DFT results

Calculations on Bi substituting for S (site 1 of 6) in MgCd2S3 (P3m1) (1 in 18) with DD-r2SCANH yield a calculated energy of the lowest unoccupied state relative to the highest occupied state of 0.000 eV, a net spin magnetic moment per cell of 1 μ_B and a maximum site-projected spin moment of 0.358 μ_B.

With MS0, we obtain for Ge13SiC2 (P1) a calculated energy of the lowest unoccupied state relative to the highest occupied state of 0.000 eV.

Calculations on a substitutional phosphorus impurity at the silicon site (P_Si) in ordered Ge0.875Si0.125 (P21/m, monoclinic) (1 of 6 replaced) with GFN1-xTB (tight binding) yield a calculated energy of the lowest unoccupied state relative to the highest occupied state of 0.000 eV.

With HSE06 hybrid DFT, we obtain for B substituting for C in LiCO2 (P21/c) (1 in 8) a calculated energy of the lowest unoccupied state relative to the highest occupied state of 2.394 eV, a net spin magnetic moment per cell of 1 μ_B and a maximum site-projected spin moment of 0.208 μ_B.

Calculations on a substitutional vanadium impurity at the molybdenum site (site 1 of 2) in Zn3Mo2O9 (P21/m, monoclinic) (1 of 4 replaced) with HSE06 hybrid DFT yield a calculated energy of the lowest unoccupied state relative to the highest occupied state of 0.000 eV.

With HSE06 hybrid DFT, we obtain for a substitutional fluorine impurity at the oxygen site (F_O) in Ba2LaTaO6 (R-3, rhombohedral) (1 of 18 replaced) a calculated energy of the lowest unoccupied state relative to the highest occupied state of 0.000 eV.

Calculations on a substitutional gallium impurity at the tin site (Ga_Sn) (site 2 of 2) in Ca9Sn3O2 (P-3m1, trigonal) (1 of 6 replaced) with DFT (PBEsol) (remark: doubtful: the moment doesn't fit the electron count, so bands are partly filled on this k-mesh) yield a calculated energy of the lowest unoccupied state relative to the highest occupied state of 0.000 eV.

Calculations on a substitutional tin impurity at the antimony site (Sn_Sb) (site 1 of 2) in ordered InAs0.5Sb0.5 (P1, triclinic) (1 of 8 replaced) with DFT (PBEsol) yield a calculated energy of the lowest unoccupied state relative to the highest occupied state of 0.000 eV.

With SOGGA, we obtain for a neutral selenium interstitial (Se_i) in ordered Sn0.125Ge0.875Se0.875Te0.125 (Pmm2, orthorhombic) (supercell size: 32 atoms) a calculated energy of the lowest unoccupied state relative to the highest occupied state of 0.000 eV.

Calculations on a neutral antimony vacancy (V_Sb) in AgSnSb (F-43m, cubic) (supercell size: 24 atoms) with HSE06 hybrid DFT yield a calculated energy of the lowest unoccupied state relative to the highest occupied state of 0.000 eV.

Calculations on a substitutional tin impurity at the indium site (Sn_In) in In2AlBSb4 (Pmm2, orthorhombic) (1 of 8 replaced) with OFR2 yield a calculated energy of the lowest unoccupied state relative to the highest occupied state of 0.000 eV.

Calculations on a substitutional silver impurity at the copper site (Ag_Cu) in Cu2CdSiSe2Te2 (Fmm2, orthorhombic) (6.25% Ag doping) with DFT-LDA yield a calculated energy of the lowest unoccupied state relative to the highest occupied state of 0.177 eV.

Calculations on a silver substitutional (Ag_Ge) in Ge (1 of 32 replaced) with GFN1-xTB (tight binding) yield a calculated energy of the lowest unoccupied state relative to the highest occupied state of 0.000 eV.

Calculations on a substitutional chromium impurity at the silicon site (Cr_Si) in pyrite-type SiN2 (1 of 16 replaced) with sX-LDA yield a calculated energy of the lowest unoccupied state relative to the highest occupied state of 0.316 eV, a net spin magnetic moment per cell of 2 μ_B and a maximum site-projected spin moment of 2.801 μ_B.

Calculations on neutral interstitial hydrogen (H_i) in CdHg5STe5 (Cm, monoclinic) (supercell size: 36 atoms) with DFT (PBEsol) yield a calculated energy of the lowest unoccupied state relative to the highest occupied state of 0.000 eV.

Calculations on a neutral cadmium vacancy (V_Cd) (site 3 of 4) in Cd4Hg3Se3Te4 (Cm, monoclinic) (supercell size: 42 atoms) with rev-vdW-DF2 yield a calculated energy of the lowest unoccupied state relative to the highest occupied state of 0.000 eV.

Calculations on a substitutional arsenic impurity at the oxygen site (As_O) (3-fold site) in HfNb3O6 (R-3, rhombohedral) (1 of 24 replaced) with DD-r2SCANH yield a calculated energy of the lowest unoccupied state relative to the highest occupied state of 1.260 eV, a net spin magnetic moment per cell of 1 μ_B and a maximum site-projected spin moment of 0.218 μ_B.

With DSH, we obtain for a substitutional tantalum impurity at the gallium site (Ta_Ga) in Ga2Te5 (I4/m, tetragonal) (1 of 8 replaced) a calculated energy of the lowest unoccupied state relative to the highest occupied state of 0.690 eV, a net spin magnetic moment per cell of 2 μ_B and a maximum site-projected spin moment of 1.301 μ_B.

Calculations on a neutral oxygen interstitial (O_i) in Rb2FeSe2O6 (R-3m, rhombohedral) (supercell size: 44 atoms) with HSE06 hybrid DFT (remark: doubtful: the result may owe much to the strain of another method's geometry) yield a calculated energy of the lowest unoccupied state relative to the highest occupied state of 0.182 eV.

With HSE06 hybrid DFT, we obtain for a substitutional calcium impurity at the scandium site (Ca_Sc) (next to 6 Cl) in Sc7NiCl12 (R-3, rhombohedral) (1 of 14 replaced) a calculated energy of the lowest unoccupied state relative to the highest occupied state of 1.145 eV, a net spin magnetic moment per cell of 1 μ_B and a maximum site-projected spin moment of 0.676 μ_B.

With DFT (PBEsol), we obtain for Ge substituting for P in Al2BP2As (I-4m2) (1 in 18) a calculated energy of the lowest unoccupied state relative to the highest occupied state of 0.000 eV and a calculated width of the largest electronic gap close to EF of 0.235 eV.

Calculations on a substitutional lead impurity at the indium site (Pb_In) (site 2 of 3) in ordered Sc0.125In0.75Al0.125N (C2/m, monoclinic) (1 of 12 replaced) with HSE06 hybrid DFT yield a calculated energy of the lowest unoccupied state relative to the highest occupied state of 0.000 eV.

With DFT (PBEsol), we obtain for a neutral Te vacancy (site 1 of 2) in Cd4HgS3Te2 (Cm) (30-atom cell) a calculated energy of the lowest unoccupied state relative to the highest occupied state of 0.000 eV.

With BEEF-vdW, we obtain for a substitutional technetium impurity at the rhenium site (Tc_Re) in double perovskite Ba2CoReO6 (1 of 4 replaced) (remark: not the ground state) a calculated energy of the lowest unoccupied state relative to the highest occupied state of 0.000 eV.